DFT results

Task: estimate the r2SCAN meta-GGA result for Cu2ZrSn2S5 in C2/m.
Answer: bandgap pressure coefficient αP -19.4 meV/GPa, theoretical volumetric deformation potential of the energy gap 0.76 eV, theoretical change in the smallest direct energy gap per unit volumetric strain 3.86 eV and bulk modulus 39.1 GPa